## Al (Fm3̄m), cleavage along a (111) plane doped with Ag at Al sites, Γ_Ag = 3.63 nm⁻² (1 per 4 primitive 2D cells), cell charge q = 0, cleaved between atomic planes spaced by 2.30 Å
r²SCAN results
unrelaxed separation energy at an opening displacement of 0.25 Å: 0.146 J/m^2
unrelaxed separation energy at an opening displacement of 0.45 Å: 0.377 J/m^2
unrelaxed separation energy at an opening displacement of 0.65 Å: 0.619 J/m^2
unrelaxed separation energy at an opening displacement of 0.9 Å: 0.880 J/m^2
unrelaxed separation energy at an opening displacement of 1.4 Å: 1.240 J/m^2
unrelaxed separation energy at an opening displacement of 2.2 Å: 1.522 J/m^2

## MoSi₂ (molybdenum silicide) (I4/mmm), cleavage along the (111) plane, C11b-type, Si/Si cleavage, interplanar distance 0.37 Å at the cut
r²SCAN results
unrelaxed separation energy at an opening displacement of 1.4 Å: 4.104 J/m^2
unrelaxed separation energy at an opening displacement of 1.9 Å: 4.749 J/m^2
unrelaxed separation energy at an opening displacement of 2.6 Å: 5.095 J/m^2
unrelaxed separation energy at an opening displacement of 3.6 Å: 5.245 J/m^2
ideal work of separation (rigid, fully separated): 5.307 J/m^2